Computed values

- amorphous SiO$_2$ film surface with an areal OH density of 4.1/nm², tris(acetylacetonato)iridium adsorbed on a full inhibitor layer of (dimethylamino)trimethylsilane (bound by SiMe3(NMe2) + H* → SiC3H9* + C2H7N; 2.8 per nm²), 1.45 nm² supercell: HSE06-D3(BJ)//r²SCAN+rVV10 (remark: not checked against measurements; crowded by its periodic images; one patch of a glass that a learned potential made; the slab has a lower form) adsorption energy for molecular (undissociated) adsorption, negative if favorable -0.97 eV